GGA-PBEsol run on Ca2 Ge1 Sn1(010) surface (Amm2), 9.3 Å thick film finished: specific surface energy = 0.95 J/m^2
GGA-PBE run on CsCl-type MgRh(110) surface (Pm-3m), 4.4 Å thick film finished: specific surface energy = 1.46 J/m^2
SevenNet-0 (machine-learned potential) run on Cd1 Hg1 S1 Se1(11-20) surface (R3m), 4.3 Å thick film finished: specific surface energy = 0.15 J/m^2
PET-OMat-S (machine-learned potential) run on C3 Si1(11-20) surface (R3m), 7.1 Å thick film finished: specific surface energy = 1.95 J/m^2
LAK run on Al2 As1 Sb1(11-20) surface (R3m), 8.5 Å thick film (remark: doubtful: it includes the strain energy of another functional's geometry) finished: specific surface energy = 0.68 J/m^2
DFT-LDA run on Co2 Rh1(010) surface (Immm), 3.6 Å thick film (remark: doubtful: it includes the strain energy of another functional's geometry) finished: specific surface energy = 2.82 J/m^2
GGA-PBEsol run on Fe6 Mn1(100) surface (C2/m), 4.4 Å thick film (remark: doubtful: it includes the strain energy of another functional's geometry) finished: specific surface energy = 3.41 J/m^2
GGA-PBE run on TeO3 (R-3c), (11-20) surface, 7.6 Å film finished: specific surface energy = 1.01 J/m^2
GGA-PBE run on orthorhombic NiGe(010) surface (Pnma), 5.2 Å thick film finished: specific surface energy = 1.38 J/m^2
PET-OMAD-S (machine-learned potential) run on Ag1 Cu3 Pt2(010) surface (Amm2), 7.4 Å thick film finished: specific surface energy = 1.75 J/m^2
DFT-LDA run on B1 AlN(001) surface, 8.1 Å thick film finished: specific surface energy = 1.67 J/m^2
GGA-PBEsol run on fluorite-type CoSi₂(110) surface (Fm-3m), 11.4 Å thick film (remark: doubtful: it includes the strain energy of another functional's geometry) finished: specific surface energy = 1.97 J/m^2
GGA-PBEsol run on Au3 Cu1 Sn4(100) surface (C2/m), 10.8 Å thick film finished: specific surface energy = 1.01 J/m^2
PET-MAD-S 1.6 (machine-learned potential) run on Au1 In1 Te2(11-20) surface (P3m1), 4.5 Å thick film finished: specific surface energy = 0.15 J/m^2
GGA-PBE run on Al1 Ta1(11-20) surface (R-3m), 5.8 Å thick film finished: specific surface energy = 1.83 J/m^2
PBE+D3 run on Ga1 In1 P1 Sb1(11-20) surface (R3m), 4.2 Å thick film finished: specific surface energy = 0.54 J/m^2